DFT results

amorphous SiO2 with 4.1 OH per nm², reaction [C7H5O2]* + Ru(tmm)(CO)3 → [C7H5O2]Ru(tmm)(CO)2* + CO (Ru(tmm)(CO)3 = tricarbonyl(trimethylenemethane)ruthenium) at a full inhibitor layer of benzoic acid (bound by PhCOOH + OH* → C7H5O2* + H2O; 3.4 per nm²), 1.45 nm² cell, gas at 10 Pa by transition-state theory on rev-vdW-DF2//r2SCAN+rVV10 (remark: not checked against measurements; one patch of a glass that a learned potential made; the slab has a lower form; with estimated vibrations) => Arrhenius activation energy E$_a$ with the adsorbed state as initial state, T = 250 °C 1.95 eV, log10 of the first-order rate constant for reaction of the adsorbed species, in s⁻¹, at 250 °C -6.9, log10(k$_{rev}$/s⁻¹) at 250 °C 8.5, log10 of the reaction probability per surface collision at 250 °C -20.7